Computed values

crystal & space group & theory & remark & enthalpy of mixing ΔH_mix from the Immm end members K3H2F and Cs3H2F [meV/atom] \\
\hline
Cs3K3H4F2 & C2 & r2SCAN meta-GGA & doubtful: the cell and its end members may not have kept one structure & 23.17 \\